| formula | space group | case | experiment | method | result |
|---|---|---|---|---|---|
| La3TeS2 | No. 164 | - | - | r2SCAN | atomic volume 28 A^3/atom |
| pyrochlore Ti2Er2O7 | - | - | - | r2SCANh | atomic volume 11 A^3/atom |
| GaMn3N | No. 221 | - | ordered moment = 2.34 μB (cubic, for Mn, 4.2 K) | r2SCAN | maximum magnetic moment on an individual atom 3.14 μB; saturation magnetization 0.64 T; abs(P(EF)) 14 %; energy change from FM to the most stable non-FM ordering -108 meV per magnetic atom |
| Cu2Ba3O6 | No. 139 | - | - | r2SCAN | net spin moment 0.0 μB per atom |
| Ti16MgCa7O40 | No. 42 | - | - | r2SCANh | heat of formation -3.4 eV atom⁻¹ |
| Pd5Te8Se2 | No. 8 | - | - | r2SCAN+rVV10 | net spin moment 0.0 μB per atom |
| Ag2Pd3Ba | No. 65 | (041) slab | - | r2SCAN | electron work function 3.5 eV |
| 2H-SiC | - | (11-20) slab | SiC (hexagonal, P63mc): mean surface energy = 3 J/m² | r2SCAN | γ_surf 2.9 J m⁻² |
| La2Pd4GaGe3 | P-4m2 | (100) surface | - | r2SCAN | γ_surf 1.2 J m⁻² |
| SnZrY | No. 139 | - | - | PBEsol | E_surf for the lowest-energy termination of the most easily formed face 0.85 J m⁻²; WF of the most easily formed facet in its most stable termination 3.01 eV |
| CrOF | No. 31 | - | - | r2SCAN+U+rVV10 | heat of formation -2.6 eV atom⁻¹ |
| GaLa3O6 | No. 36 | (110) slab | - | the study of adsorption in HSE06 (starting from r2SCAN's structures) | F adsorption energy (HSE06) 0.63 eV |
| ZrO2 | No. 29 | - | ZrO2 (monoclinic, P21/c): formation enthalpy = -258.5 kcal/mol (298 K) | HSE06 | heat of formation -3.6 eV atom⁻¹ |
| Cd3O2Cl2 | No. 14 | - | - | r2SCAN+rVV10 | bulk modulus B 78 GPa |
| W5Nb2 | No. 166 | - | - | r2SCAN | elongation of the Wulff shape 1.01; flatness of the Wulff construction 1; surface area fraction of the dominant form on the equilibrium crystal shape 35.7 %; Wulff-shape surface energy Σγ_hkl A_hkl/ΣA_hkl 3.33 J m⁻²; formation energy of a 5 nm nanoparticle 0.374 eV atom⁻¹; Wadell sphericity of the Wulff polyhedron 0.95 |
| CuLaOS | No. 129 | - | - | r2SCAN | r2SCAN-calculated ε_inf 6.65 |